DFT results

•Si≡Si3 defect near the HfO2/Si(001) interface, 0.6 Å into the Si from interface 1, the upper (001) face of Si against HfO2, total charge 0, reaction: Si-H + NH3 → Si-NH2 + H2; HISS (remark: one path at one site in one model; the bonds that change differ from those named; not checked against measurements); forward barrier: 0.32 eV; reverse barrier: 0.56 eV; reaction energy (final less initial state): -0.24 eV